Calculated properties

crystal	system	functional	remark	result
sulfur atom adsorbed on the Co/Si termination of CoSi2(110)	most favorable site, 1.2 S atoms nm⁻²	rev-vdW-DF2	-	largest host-lattice atomic displacement u_max 0.14 Å; host-lattice distortion energy E_dist 0.17 eV
subsurface S_i at the Al-terminated γ-TiAl(110) surface	indices of the four-atom cell, 1.5 S atoms/nm², most stable site 2.15 to 5 Å deep	rev-vdW-DF2	metastable, as a structure with a displaced host atom lies lower	largest host-lattice atomic displacement u_max 0.39 Å; host-lattice distortion energy E_dist 1.98 eV
atomic N on the Si-terminated TaSi2(10-12) surface	the most weakly bound atom of an adsorbed layer of 9.8 N atoms/nm² (10 per cell), with the others left on the surface, most stable site	rev-vdW-DF2	the layer reconstructs the surface, and other reconstructions may be lower	maximal host-lattice displacement u_max produced jointly by all N atoms in the cell 1.33 Å; N-induced host strain energy (supercell total for all N atoms) 7.83 eV
subsurface interstitial F under the Ru(10-11) surface	1.5 F atoms/nm², most stable site 2.15 to 4.3 Å deep	rev-vdW-DF2	metastable, as a structure with a displaced host atom lies lower	largest host-lattice atomic displacement u_max 0.55 Å; host-lattice distortion energy E_dist 2.95 eV
transition state for Si penetration into the Pt(111) surface	Si coverage 2.1 × 10¹⁴ cm⁻², lowest-energy adsorption site ↔ lowest-energy subsurface site no deeper than 2.15 Å	rev-vdW-DF2	the saddle leads to a state with a displaced host atom	largest host-lattice atomic displacement u_max 1.67 Å; host-lattice distortion energy E_dist 2.63 eV